Computed values

Calculations on the reaction RuOBr4(g) + e⁻ → RuOBr3⁺(g) + Br⁻(g) + e⁻ with r2SCAN-D4//ωB97X-D3(BJ) (remark: not checked against measurements) yield a thermochemical threshold at 0 K of 6.82 eV.

Calculations on a sodium substitutional on gallium (Na_Ga) in wurtzite GaN (P63mc) (charge +1, spin 3/2, about C3v symmetry, nucleus: N with 3 Ga at 1.94 to 1.96 Å and 1 Na at 2.23 Å, with the most spin, mean of 3 alike) with r2SCAN on HSE06 geometries yield a ¹⁴N nuclear quadrupole coupling constant of 3.04 MHz and a net unpaired spin inside the atomic Voronoi polyhedron of 0.664 electrons.

With r2SCAN+rVV10//rev-vdW-DF2, we obtain for the reaction cyclo[CH2CH2CH2CH2CH2CH2CH2CH2]* → cyclo[CH2CH2CH2CH2CH2CH2CH2CH]* + H* on Rh(211) (remark: the same calculation in rev-vdW-DF2 missed its lab check; the slab's lower magnetic state isn't used) a forward barrier Ea,fwd, referenced to the adsorbed reactant of 0.51 eV and an Ea,app (from the gas-phase reactant) of -0.76 eV.

Calculations on the reaction C2H6* → C2H5* + H* on Si-terminated tetragonal WSi2(112) with rev-vdW-DF2 (remark: this method missed its lab check) yield a forward barrier Ea,fwd, referenced to the adsorbed reactant of 1.31 eV and an Ea,app (from the gas-phase reactant) of 1.07 eV.

With rev-vdW-DF2, we obtain for CFO adsorbed on Mo(110) a shortest O–Mo bond length between adsorbate and surface of 2.18 Å, a shortest C–Mo bond length between adsorbate and surface of 2.15 Å, an intra-adsorbate O–C bond length of 1.37 Å and an intra-adsorbate C–F bond length of 1.36 Å.

Calculations on PCl3 adsorbed on OH-terminated amorphous Al2O3 (7.2 OH nm⁻²) (1.11 nm² surface unit cell, gas-phase pressure of 10 Pa) with transition-state theory on optB88-vdW//r2SCAN+rVV10 (remark: not checked against measurements; includes a surface proton's move; one patch of a glass that a learned potential made; the slab has a lower form) yield a common logarithm of the fraction of sites occupied by the intact molecule at equilibrium at 250 °C, disregarding reactions of -5.8.

With r2SCAN+rVV10 on rescaled r2SCAN geometries, we obtain for carbon trapped by the nickel vacancy in Ni3Si (Pm-3m) (C with 5 Ni neighbors, incl. vacancy formation, μ_C from diamond, μ_Ni from pure Ni) (remark: not checked against measurements) a dissolution energy neglecting zero-point vibrations of 2.70 eV.

With r2SCAN on r2SCAN+rVV10 geometries, we obtain for a Cl atom (in Cl3Si; bonded to Si, and to Ni of the surface) of reacted SiCl4 (split into Cl3Si (on Ni and Si) and Cl (on Si)) on clean NiSi(010) surface (indexed in Pnma with b as the shortest axis) (surface coverage 0.89 nm⁻²) (remark: the thin slab distorts; the surface is metastable, as it has a lower form; other products may be lower) a Q_Bader of Cl (ground state) of -0.73 e, a Bader charge on core-ionised Cl, counting the hole's positive charge of -0.09 e and an adsorbate's uptake of Bader electrons in response to core ionisation (overstates the charge transfer) of 0.52.

Calculations on gaseous SbFCl2 (name: dichlorofluoroantimony) with ωB97M-V//ωB97X-D3(BJ) (remark: not checked against measurements) yield a vertical ionization potential of 11.02 eV, an adiabatic ionization energy (AIE) of 10.73 eV, an EA (vertical) of 0.34 eV, an electron affinity (adiabatic) of 1.74 eV and an anion VDE of 3.60 eV.

With r2SCAN+rVV10 on rev-vdW-DF2 geometries, we obtain for an ordered monolayer of the alkyne C20H38 (R-C≡CH → RCC* + ½ H2, R = octadecyl) on clean Cu(111) (packing density 5.21 molecules/nm², 2 per supercell) (remark: this kind of calculation missed its lab check; such changes were mostly too negative) a WF shift vs. uncoated substrate of -2.01 eV.

With r2SCAN on r2SCAN+rVV10 geometries, we obtain for a Si atom (bonded to 4 Cl, and to O of the surface) of intact adsorbed SiCl4 on hydroxylated MgO(111) substrate with 13.1 × 10¹⁴ bridging OH groups/cm² (surface coverage 1.09 nm⁻²) (remark: a bond of the surface opens) a Q_Bader of Si (ground state) of 2.93 e, a Bader charge on core-ionised Si, counting the hole's positive charge of 2.33 e and an adsorbate's uptake of Bader electrons in response to core ionisation (overstates the charge transfer) of 0.25.

Calculations on the gas-phase reaction ScCp3 + H2O → ScCp2(OH) + CpH with ωB97M(2)//PBE0-D3(BJ) (remark: not checked against measurements) yield a ΔH_298K for the reaction of -30.8 kJ mol⁻¹.

Calculations on wz-GaN:Zn,Si with 4.17% Zn and 4.17% Si as percentages of all cation sites (cell and ions relaxed to zero stress, single Ga44Zn2Si2N48 SQS cell) with r2SCAN+rVV10 (remark: not checked against measurements) yield an ε⊥^S (static, E ⊥ c) of 9.62 and a low-frequency dielectric constant for E ∥ c, clamped cell of 10.60.

Calculations on an aluminum substitutional on gallium (Al_Ga) in zinc blende GaAs (neutral point defects, number density 1·10²⁰ cm⁻³) with PBEsol (partly with r2SCAN force constants) + T-matrix and Boltzmann transport (remark: the same calculation in r2SCAN missed its lab check) yield a κph at 300 K for a 20 nm phonon-boundary scattering length of 5.74 W m-1 K-1, a κph at 300 K for a 100 nm phonon-boundary scattering length of 12.2 W m-1 K-1 and a κph at 300 K for a 1000 nm phonon-boundary scattering length of 22.8 W m-1 K-1.

Calculations on the gas-phase reaction Mg(NMe2)2 + NH3 → Mg(NH2)(NMe2) + HNMe2 with transition-state theory on ωB97M-V//PBE0-D3(BJ) (remark: not checked against measurements; the saddle lies below the separated products; the reactants first form a complex; the barrier from the reactants' complex may be much higher) yield a common logarithm of the pseudo-unimolecular rate constant in s⁻¹ at 400 °C with the co-reactant at 100 Pa of 6.8.

Calculations on the oxygen-oxygen pair (O_C–O_i) in 4H-SiC (4H phase, q = 0, C lattice site with 4 C–Si distances of 1.89 Å) with r²SCAN (remark: such values missed their lab check) yield an initial-state C 1s BE shift vs. the perfect crystal (avg. of 4 atoms, 3.0 Å from defect center) of 0.35 eV and an initial-state C 1s BE shift vs. the perfect crystal (avg. of 8 atoms, 3.2 Å from defect center) of -0.25 eV.